{"formula": "monoclinic zirconium(IV) oxide", "case": "complex formed by Si at the Zr position and Si at the Zr position, charge -1, spin 1/2, about C1 symmetry, nucleus: Zr with 7 O at 2.08 to 2.46 Å, with the most spin", "xc": "PBEsol on HSE06 geometries", "remark": "not checked against measurements; this charge is never the stable one", "CQ(⁹¹Zr) [MHz]": -28.8}
{"formula": "hafnium zirconate (HfZrO4)", "sg": "Pc", "case": "complex formed by Al at the Hf position and W at the Hf position, polar orthorhombic phase, Hf and Zr in alternate (001) planes, charge -2, spin 3/2, about C1 symmetry, nucleus: Zr with 7 O at 2.05 to 2.29 Å, 3.42 Å from the atom with the most spin", "xc": "DD-PBE0 on HSE06 geometries", "remark": "not checked against measurements", "CQ(⁹¹Zr) [MHz]": -17.1}
{"formula": "zirconium(IV) silicate (ZrSiO4)", "sg": "I41/amd", "case": "complex formed by La at the Zr position and Y at the Zr position, charge 0, spin 1, about C1 symmetry, nucleus: Zr with 8 O at 2.05 to 2.30 Å, 2.12 Å from the atom with the most spin", "xc": "PBEsol on HSE06 geometries", "remark": "the defect's images may have set the spin's place", "CQ(⁹¹Zr) [MHz]": -24.6, "Voronoi atomic spin population ρ [electrons]": -0.009}